First-principles data

Q: What does PET-MAD-S 1.6 (machine-learned potential) give for rhombohedral SnGeSc4S8 in R3m?
A: The volume is 23.2 Å³ per atom.

Q: What does r2SCAN meta-GGA give for tetragonal SnGeO4 in I4_1/amd?
A: The volume is 11.5 Å³ per atom.